First-principles data

[r²SCAN] cubic zinc cadmium telluride (ZnCd3Te4) (No. 221) (remark: doubtful: the cell and its end members may not have kept one structure): energy of mixing from CdTe and ZnTe in the Fm-3m structure = 24.23 meV/atom